Simulation summary

Vacancy-assisted Cd migration in Al1 Os1 (Pm3̄m) (occupying the Al lattice site, associated with a missing Al atom) was studied in DFT (r2SCAN) (remark: not checked against measurements; an upper bound; activation energies built on it missed their lab check), where its activation energy for migration in three dimensions equals 4.14 eV and its peak energy of the highest impurity–vacancy exchange step, measured from the most strongly bound impurity–vacancy pair equals 4.08 eV.
Within HSE06 (partly with r2SCAN force constants) + T-matrix and Boltzmann transport, interstitial Ni in bixbyite In2O3 (Ia-3) (charge +2, 2 unpaired electrons, no free-carrier scattering, 1e20 defects/cm³, 300 K, relaxation-time approximation) (remark: the same calculation in r2SCAN missed its lab check on dopants that give free carriers; the defect's scattering is probably a little low; leaves out scattering by the defect's spin or reorientation) is found to have a 50% accumulation frequency of the lattice thermal conductivity of 1.3 THz and a phonon mean free path (MFP) at which cumulative κ reaches 50% of the total of 140 nm.
the reactant complex of the gas-phase ligand exchange MoCp2Cl2 + AlH3 → MoHCpCl2 + AlH2Cp (spin-zero state) was studied in ωB97M-V//ωB97X-D3(BJ) (remark: not checked against measurements), where its enthalpy change from the free reactants at 298 K equals -111.7 kJ mol⁻¹.
Within harmonic transition-state theory on optB88-vdW//rev-vdW-DF2, the reaction Pt(MeCp)(CH3)2* → Pt(CH3)2* + (MeCp)* on Si-terminated PtSi(011) (axes b < a < c) (remark: the same calculation in rev-vdW-DF2 missed its lab check on barriers; a pose with a barely broken bond is lower) is found to have a log₁₀(k_−1/s⁻¹), reverse step, per site with θ = 1 for each reacting adsorbate, T = 300 °C of 4.1.
Migration of the C interstitial in Si2 Ti1 (Cmcm) was studied in RPBE on rescaled r2SCAN geometries (remark: not checked against measurements), where its activation barrier for 3D migration neglecting zero-point vibrational energy equals 1.80 eV and its 3D diffusion barrier with r2SCAN zero-point correction equals 1.76 eV.
Intact adsorbed Hf(MeCp)2Me(OMe) on hydroxylated α-Al₂O₃(0001) surface with 15.3 bridging OH groups per nm² (0.73 nm⁻² coverage) was studied in r2SCAN on r2SCAN+rVV10 geometries, where its vacuum-level shift upon adsorption (vs. the adsorbate-free surface) equals 0.13 eV.
Within hybrid DFT (HSE06), the O-Te pair (Oᵢ–Te_{Si}) in diamond cubic Si (charge +1, spin 1/2, about Cs symmetry, nucleus: O with 2 Si at 1.60 to 1.63 Å, part of the defect, 4.02 Å from the atom with the most spin) (remark: probably depends on the cell's size) is found to have a ¹⁷O isotropic hyperfine coupling constant of -0.03 MHz, a ¹⁷O dipolar hyperfine coupling T (A∥ = a_iso + 2T) of -0.57 MHz, a ¹⁷O C_Q of -5.28 MHz, an EFG asymmetry parameter η of 0.22, a ∫(ρ↑ − ρ↓) dV over the atom's Voronoi cell of 0.004 electrons and a PAW-sphere p spin population of the atom of 0.002 electrons.
An O atom (neighbours Ga at 1.87 Å (which has 4 O), In at 2.09 Å (4 O), In at 2.15 Å (5 O); 2.56 Å from the defect) at an O vacancy with one H 3.0 Å away (charge 0; as H on metal; the missing O was bonded to 2 In, 1 Ga and 1 Zn; the metals nearest to the vacant site are In at 1.9 Å, In at 2.0 Å, In at 2.6 Å, In at 2.9 Å and In at 3.4 Å) in amorphous In-Ga-Zn oxide (In:Ga:Zn = 2:3:1) was studied in LAK on r2SCAN geometries (remark: a learned potential made the glass; the structure isn't a minimum in HSE06; this form is never the stable one in HSE06), where its s-like net spin within the atom's PAW radius equals 0.007 electrons and its atomic p spin population (PAW sphere) equals 0.074 electrons.